Calculated properties

freestanding ZrO2 membrane with (101) faces and 8 cation layers, derived from the polar oIII polymorph (Pca2_1), polar axis [001], positive face: F⁻ added, negative face: O → F, 2 each per 37 Å² / one-shot HSE06 on r2SCAN+rVV10 orbitals and geometries (remark: not checked against measurements; includes the effect of the field from its faces' net charge) / slab excess energy over the bulk crystal and isolated HF and H2O at 0 K, divided by the combined area of both faces 0.568 J m-2 / ΔE vs. bulk m-phase (P21/c) and free HF and H2O at 0 K 226.6 meV per cation / total-energy change from the pristine slab per charge pair introduced at the surfaces, with HF as reactant and H2O as product (negative = exothermic) -2.806 eV
freestanding HfO2 membrane with (001) faces and 4 cation layers, derived from the polar oIII polymorph (Pca2_1), polar along c, unpassivated, lateral cell optimized, areas and face polarities as cut / one-shot HSE06 on r2SCAN+rVV10 orbitals and geometries (remark: not checked against measurements; the film left that phase as it relaxed, and what it became depends on the search) / surface excess energy per unit area relative to the parent crystal, averaged over both sides 1.020 J m-2 / energy above the bulk monoclinic (P21/c) polymorph 488.8 meV per cation
vacuum-separated Hf0.5Zr0.5O2 (112) slab containing 8 cation planes and constructed from the tetragonal structure (space group P42/nmc), indexed on a 3.6 × 3.6 × 5.2 Å cell, Hf and Zr in alternate planes, in-plane lattice relaxed, with areas as cut, bare / one-shot HSE06 on r2SCAN+rVV10 orbitals and geometries (remark: not checked against measurements; the film left that phase as it relaxed, and what it became depends on the search) / surface excess energy per unit area relative to the parent crystal, averaged over both sides 1.374 J m-2 / energy above the bulk monoclinic (P21/c) polymorph 519.0 meV per cation